ordered In0.5Ga0.5P in P3m1, No. 156 by GGA-PBEsol (remark: doubtful) → ΔHf -0.27 eV atom⁻¹
antifluorite Mg2Ge in Fm-3m, No. 225 by GW (G₀W₀@PBE) → calculated smallest direct gap 1.760 eV; vs measured: smallest direct gap 1.64 eV (antifluorite, E0 transition at k = 0, tentative assignment, electroreflectance)